First-principles data

dication [Hf(OH)<sub>2</sub>(H<sub>2</sub>O)<sub>6</sub>]²⁺ in water, eight-coordinate dodecahedral, singlet spin state by B3LYP-D4/C-PCM with no outer waters => bond length from Hf to hydroxide 2.015 Å, shortest bond length from Hf to water 2.299 Å, longest bond length from Hf to water 2.370 Å
[Hf(OH)(H<sub>2</sub>O)<sub>7</sub>]³⁺(aq), eight-coordinate dodecahedral, singlet spin state by B3LYP-D4/C-PCM with no outer waters => bond length from Hf to hydroxide 1.980 Å, shortest bond length from Hf to water 2.235 Å, longest bond length from Hf to water 2.349 Å